{"compound": "LiNiFeCl6", "space_group": "Pnn2", "method": "a study of an altermagnet's splitting in HSE06 (with r2SCAN+U's k-mesh correction)", "mean altermagnetic splitting in HSE06 [eV]": 0.033}
{"compound": "Mn₂NaSbTe", "space_group": "P3m1", "method": "a test of r2SCAN+rVV10's magnetic order (no splitting calculated)", "mean altermagnetic splitting in HSE06 [eV]": 0.000}
{"compound": "Cu₃Sr₂O₄Cl₂", "space_group": "I4/mmm", "method": "a test of r2SCAN+rVV10's magnetic order (no splitting calculated)", "mean altermagnetic splitting in HSE06 [eV]": 0.000}
{"compound": "double perovskite ReCaSr₂O₆", "method": "a test of r2SCAN's magnetic order (no splitting calculated)", "mean altermagnetic splitting in HSE06 [eV]": 0.000}
{"compound": "perovskite MoCaO₃", "method": "a study of an altermagnet's splitting in HSE06 (with r2SCAN+U's k-mesh correction)", "mean altermagnetic splitting in HSE06 [eV]": 0.007}
{"compound": "AgNiF4", "space_group": "P21/c", "method": "a study of an altermagnet's splitting in HSE06 (with r2SCAN's k-mesh correction)", "remark": "from a coarse k-mesh", "mean altermagnetic splitting in HSE06 [eV]": 0.032}
{"compound": "copper(II) chromite (CuCr₂O₄)", "space_group": "I4₁/amd", "method": "a study of an altermagnet's splitting in HSE06 (with r2SCAN's k-mesh correction)", "mean altermagnetic splitting in HSE06 [eV]": 0.040}
{"compound": "Mo₂LiO₄", "space_group": "P4₁22", "method": "a test of r2SCAN+U's magnetic order (no splitting calculated)", "mean altermagnetic splitting in HSE06 [eV]": 0.000}
{"compound": "Co₂O₅P", "space_group": "Pnma", "method": "a study of an altermagnet's splitting in HSE06 (with r2SCAN+U's k-mesh correction)", "remark": "from a coarse k-mesh", "mean altermagnetic splitting in HSE06 [eV]": 0.014}
{"compound": "LiMn2AgAs2", "space_group": "P4222", "method": "a study of an altermagnet's splitting in HSE06 (with r2SCAN's k-mesh correction)", "remark": "from a coarse k-mesh", "mean altermagnetic splitting in HSE06 [eV]": 0.102}
{"compound": "botallackite (tribasic copper chloride)", "method": "a test of r2SCAN+rVV10's magnetic order (no splitting calculated)", "mean altermagnetic splitting in HSE06 [eV]": 0.000}
{"compound": "Pd₃F₁₀", "space_group": "C2/m", "method": "a test of r2SCAN's magnetic order (no splitting calculated)", "mean altermagnetic splitting in HSE06 [eV]": 0.000}
{"compound": "BeAgKF₅", "space_group": "C2/c", "method": "a study of an altermagnet's splitting in HSE06 (with r2SCAN's k-mesh correction)", "remark": "from a coarse k-mesh", "mean altermagnetic splitting in HSE06 [eV]": 0.057}
{"compound": "Fe₂Na₂OS₂", "space_group": "I4/mmm", "method": "a test of r2SCAN+rVV10's magnetic order (no splitting calculated)", "mean altermagnetic splitting in HSE06 [eV]": 0.000}
{"compound": "low-temperature orthorhombic lanthanum cuprate", "method": "a study of an altermagnet's splitting in HSE06 (with r2SCAN's k-mesh correction)", "mean altermagnetic splitting in HSE06 [eV]": 0.010}
{"compound": "NiCa₂TeO₆", "space_group": "P2₁/c", "method": "a test of r2SCAN+U's magnetic order (no splitting calculated)", "mean altermagnetic splitting in HSE06 [eV]": 0.000}